Calculated properties

substrate-free HfO2 film 6 cation layers thick, cut parallel to the (111) plane of the monoclinic P21/c crystal, bare, doped with 1 Ti for Hf per 49 Å² cell, dopants in the middle layers; r²SCAN+rVV10 (remark: not checked against measurements); average effective coordination number of Ti 5.8; mean Ti bond distance 2.010 Å; avg. Ti partial charge (Bader) 2.34 e; avg. bond-vector change (far from dopants) 0.01 Å